Simulation summary

1. amorphous In-Ga-Zn oxide (In:Ga:Zn = 5:1:3), O atom (bonded to 2 In and 2 Zn; 3.43 Å from the defect) at an O vacancy holding one H (charge -1; as H on metal; the missing O was bonded to 2 In and 2 Zn; nearest metals Zn at 1.7 Å, Zn at 2.0 Å, In at 2.3 Å, In at 2.4 Å and Ga at 3.5 Å): HSE06 on r²SCAN geometries (remark: such values missed their lab check; a learned potential made the glass; it may ionize in a larger cell; metals trap two of the electrons, and in HSE06 such forms are almost never as stable as charge +1) quadrupole coupling C_Q of ¹⁷O 1.51 MHz
2. amorphous 2:3:1 indium-gallium-zinc oxide, O atom (bonded to 3 Ga; 3.39 Å from the defect) at interstitial H (charge -1; as H on metal; nearest metals In at 1.7 Å, In at 3.0 Å, Ga at 3.1 Å, Ga at 3.3 Å and Ga at 3.6 Å): r²SCAN (remark: such values missed their lab check; a learned potential made the glass; usually not the lowest form at this charge) quadrupole coupling C_Q of ¹⁷O 5.09 MHz, field-gradient asymmetry η 0.36
3. amorphous 5:1:6 indium-gallium-zinc oxide, O atom (bonded to 3 In; 3.53 Å from the defect) at interstitial H (charge -1; as H on metal; nearest metals Zn at 1.6 Å, In at 2.0 Å, In at 3.3 Å, In at 3.3 Å and Zn at 3.4 Å): r²SCAN (remark: such values missed their lab check; a learned potential made the glass; usually not the lowest form at this charge) quadrupole coupling C_Q of ¹⁷O 5.24 MHz, field-gradient asymmetry η 0.20
4. a-InZnO (In:Zn = 1:5), O atom (bonded to 4 Zn; 2.91 Å from the defect) at an O vacancy holding one H (charge -1; as H on metal; the missing O was bonded to 1 In and 3 Zn; nearest metals Zn at 1.6 Å, Zn at 1.9 Å, In at 2.1 Å, Zn at 2.5 Å and Zn at 3.1 Å): r²SCAN (remark: such values missed their lab check; a learned potential made the glass; it may ionize in a larger cell; metals trap two of the electrons, and in HSE06 such forms are almost never as stable as charge +1; the sign means little, as η is near 1) quadrupole coupling C_Q of ¹⁷O -2.27 MHz, field-gradient asymmetry η 0.98
5. a-GaZnO (Ga:Zn = 2:1), O atom (of a hydroxyl; neighbours Ga at 1.93 Å (which has 5 O), Zn at 2.18 Å (5 O), Zn at 2.24 Å (5 O); H at 0.971 Å; 0.97 Å from the defect) at interstitial H (charge +1; as a hydroxyl; nearest metals Ga at 2.3 Å, Zn at 2.6 Å, Zn at 2.6 Å, Ga at 3.0 Å and Zn at 3.3 Å): HSE06 on r²SCAN geometries (remark: such values missed their lab check; a learned potential made the glass) quadrupole coupling C_Q of ¹⁷O -5.46 MHz, field-gradient asymmetry η 0.71
6. a-InGaO (In:Ga = 3:1), O atom (bonded to 3 In and 1 Ga at 1.83 to 2.30 Å), defect-free, quenched sample 6: r²SCAN with semicore states (remark: such values missed their lab check; a learned potential made the glass) quadrupole coupling C_Q of ¹⁷O -2.67 MHz
7. a-InZnO (In:Zn = 5:1), O atom (bonded to 4 In; 3.78 Å from the defect) at interstitial H (charge -1; as a hydroxyl; nearest metals Zn at 2.5 Å, In at 2.7 Å, In at 2.9 Å, In at 2.9 Å and In at 3.1 Å): r²SCAN (remark: such values missed their lab check; a learned potential made the glass; it may ionize in a larger cell; metals trap two of the electrons, and in HSE06 such forms are almost never as stable as charge +1; includes a lasting rearrangement of the glass) quadrupole coupling C_Q of ¹⁷O -2.95 MHz, field-gradient asymmetry η 0.70
8. amorphous 3:2:1 indium-gallium-zinc oxide, O atom (bonded to 1 In and 2 Ga; 2.59 Å from the defect) at an O vacancy holding one H (charge -1; as H on metal; the missing O was bonded to 1 In, 1 Ga and 1 Zn; nearest metals Zn at 1.9 Å, Ga at 1.9 Å, In at 2.2 Å, Ga at 3.2 Å and In at 3.7 Å): LAK on r²SCAN geometries (remark: such values missed their lab check; a learned potential made the glass; metals trap two of the electrons, and in HSE06 such forms are almost never as stable as charge +1) quadrupole coupling C_Q of ¹⁷O 5.08 MHz
9. amorphous 3:1:1 indium-gallium-zinc oxide, O atom (bonded to 2 In and 2 Zn; 3.15 Å from the defect) at an O vacancy (charge +2; the missing O was bonded to 3 In and 1 Zn; nearest metals In at 2.2 Å, In at 2.4 Å, Zn at 2.7 Å, In at 2.7 Å and Zn at 2.9 Å): r²SCAN (remark: such values missed their lab check; a learned potential made the glass) quadrupole coupling C_Q of ¹⁷O -2.22 MHz, field-gradient asymmetry η 0.53
10. amorphous In-Ga-Zn oxide (In:Ga:Zn = 1:1:4), O atom (bonded to 2 In and 2 Zn; 3.75 Å from the defect) at an O vacancy (charge 0; the missing O was bonded to 4 Zn; nearest metals Zn at 1.6 Å, Zn at 1.9 Å, Zn at 1.9 Å, Zn at 3.0 Å and In at 3.6 Å): r²SCAN (remark: such values missed their lab check; a learned potential made the glass) quadrupole coupling C_Q of ¹⁷O -3.82 MHz, field-gradient asymmetry η 0.23
11. amorphous 10:1:1 indium-gallium-zinc oxide, O atom (bonded to 3 In and 1 Ga at 1.90 to 2.29 Å), defect-free, quenched sample 5: LAK on r²SCAN geometries (remark: such values missed their lab check; a learned potential made the glass) quadrupole coupling C_Q of ¹⁷O -1.51 MHz
12. a-InGaO (In:Ga = 1:2), O atom (bonded to 2 In and 2 Ga; 3.08 Å from the defect) at interstitial H (charge -1; as H on metal; nearest metals In at 1.7 Å, In at 2.3 Å, Ga at 3.0 Å, In at 3.1 Å and Ga at 3.1 Å): HSE06 on r²SCAN geometries (remark: such values missed their lab check; a learned potential made the glass; usually not the lowest form at this charge) quadrupole coupling C_Q of ¹⁷O -3.50 MHz
13. a-InZnO (In:Zn = 2:1), O atom (bonded to 1 In and 3 Zn; 3.86 Å from the defect) at interstitial H (charge -1; as a hydroxyl; nearest metals In at 2.4 Å, In at 2.5 Å, Zn at 2.6 Å, In at 2.7 Å and In at 2.8 Å): r²SCAN (remark: such values missed their lab check; a learned potential made the glass; it may ionize in a larger cell; metals trap two of the electrons, and in HSE06 such forms are almost never as stable as charge +1; includes a lasting rearrangement of the glass) quadrupole coupling C_Q of ¹⁷O 2.43 MHz, field-gradient asymmetry η 0.40
14. amorphous In-Zn oxide (In:Zn = 1:3), O atom (neighbours In at 2.16 Å (which has 5 O), In at 2.21 Å (5 O), In at 2.32 Å (5 O), Zn at 2.48 Å (5 O); 1.65 Å from the defect) at an O vacancy (charge +2; the missing O was bonded to 3 In and 1 Zn; nearest metals In at 2.0 Å, Zn at 2.3 Å, In at 2.4 Å, In at 2.7 Å and In at 3.5 Å): HSE06 on r²SCAN geometries (remark: such values missed their lab check; a learned potential made the glass; includes a lasting rearrangement of the glass) quadrupole coupling C_Q of ¹⁷O -2.39 MHz, field-gradient asymmetry η 0.23
15. a-GaZnO (Ga:Zn = 1:1), O atom (bonded to 2 Ga and 1 Zn; 2.84 Å from the defect) at an O vacancy holding one H (charge +1; as H on metal; the missing O was bonded to 2 Ga and 1 Zn; nearest metals Ga at 1.6 Å, Ga at 2.0 Å, Zn at 2.5 Å, Zn at 3.1 Å and Zn at 3.3 Å): HSE06 on r²SCAN geometries (remark: such values missed their lab check; a learned potential made the glass) quadrupole coupling C_Q of ¹⁷O 4.39 MHz
16. amorphous phase of InGaZnO4 (3 K/ps quench), O atom (bonded to 3 In and 1 Zn at 2.01 to 2.23 Å), defect-free, quenched sample 6: LAK on r²SCAN geometries (remark: such values missed their lab check; a learned potential made the glass) quadrupole coupling C_Q of ¹⁷O 2.43 MHz